crystal	symmetry	case	theory	result
SrZrF6	Cmme	(110) slab, top layer F, then F and F	DFT (r2SCAN)	filled surface states above valence top 0.37 eV; tensile surface stress averaged over directions 2.1 N/m
TiCrAs	P-62m	(10-10) surface, ending in Ti over As	DFT (r2SCAN)	work function 3.82 eV
diamond-cubic C	-	interstitial H (H_i) diffusion, q = +1	RPA+ on HSE06's orbitals	migration barrier (in all three dimensions) 0.18 eV
Mg4ZrN4	P-1	Ce_Zr defect	r²SCAN with HSE06 band edges	zero phonon line (electron capture at charge +1) 1.65 eV; relaxation energy (electron capture at charge +1) 0.44 eV; mean phonon energy (electron capture at charge +1) 67 meV; lower bound on the Huang Rhys factor (electron capture at charge +1) 6.6; classical barrier to nonradiative capture (electron capture at charge +1) 0.82 eV; emission peak if radiative (electron capture at charge +1) 1.20 eV